DFT results

- Ba3MgPa2O9 in P-3m1: r2SCAN formation energy from the elements -3.5 eV per atom
- CaLaAgTe3 in P21/m: r²SCAN+rVV10 elastic stiffness constant C44 19.3 GPa, elastic stiffness constant C55 18.6 GPa, elastic stiffness constant C66 37.1 GPa, elastic stiffness constant C15 -6.1 GPa, elastic stiffness constant C25 -2.3 GPa, elastic stiffness constant C35 -8.5 GPa
- Cs3 I8 Rb3 V1 in R-3m: r²SCAN+U+rVV10 total magnetic moment per atom 0.2 μ_B/atom
- Cr1 K1 Li1 O4 in Pna21: r2SCAN K 3p electron count per atom (filled states) 6.0, barycentre of the filled part of the K 3p band referenced to the valence band edge Ev -10.81 eV, Cr 3d electron count per atom (filled states) 3.9, barycentre of the filled part of the Cr 3d band referenced to the valence band edge Ev -3.42 eV, O 2p electron count per atom (filled states) 4.8, barycentre of the filled part of the O 2p band referenced to the valence band edge Ev -1.81 eV
- Ca2MgAsP in Cmc21: r2SCAN nearest-neighbour bond length d(Mg–As) 2.58 Å, nearest-neighbour bond length d(Mg–P) 2.63 Å, nearest-neighbour bond length d(Ca–As) 2.92 Å
- Ca3 Ga4 Y1 in P4/mmm: r2SCAN Fermi-level DOS projected onto Ca 3d orbitals (per eV per Ca atom) 0.30, Fermi-level DOS projected onto Y 4d orbitals (per eV per Y atom) 0.89, Fermi-level DOS projected onto Ga 4s orbitals (per eV per Ga atom) 0.039, Fermi-level DOS projected onto Ga 4p orbitals (per eV per Ga atom) 0.43
- Cl8 Fr1 Rb1 Tl2 in I-4: r²SCAN+rVV10 barycentre of the filled part of the Cl 3p band referenced to the valence band edge Ev -0.82 eV
- Ga1 Pt1 Zn1 in Cm: r2SCAN reflectivity at 450 nm 59 %, reflectivity at 550 nm 71 %, reflectivity at 633 nm 78 %, reflectivity at 650 nm 79 %
- Ga4 La3 Pd4 in Immm: r2SCAN reflectance trough wavelength 400 nm, reflectivity at the bottom of the spectral dip 36 %
- Eu1 Fr1 Te3 Zn1 in Cmcm: r²SCAN+rVV10 electronic density of states at the Fermi level N(EF) 0.52 per eV per atom
- Au1 Sn1 Yb1 in Imm2: r2SCAN reflectivity at 450 nm 56 %, reflectivity at 550 nm 55 %, reflectivity at 633 nm 53 %, reflectivity at 650 nm 55 %
- TiV15O24 in P1: r²SCAN+U elastic stiffness constant C44 92.4 GPa, elastic stiffness constant C55 99.5 GPa, elastic stiffness constant C66 95.2 GPa, elastic stiffness constant C14 -5.5 GPa, elastic stiffness constant C15 1.6 GPa, elastic stiffness constant C16 -4.7 GPa